hybrid DFT (HSE06) run on Ba2MnTaO6 (I4/mmm) finished: theoretical band gap Eg = 2.72 eV
DFT (r2SCAN) run on Nb2N3 (P21/c), NM calculation finished: heat of formation = -1.13 eV atom⁻¹
AFQMC on cohesion (with the RPA's size correction) run on CuAl2PN4 (I-42m) finished: cohesive energy from auxiliary-field quantum Monte Carlo = 5.22 eV atom⁻¹, ratio of the correlation contribution to the total cohesive energy = 43 %
r²SCAN+rVV10 run on LiAc2AgAs2Te (R3m) finished: volume = 28.6 Å³ per atom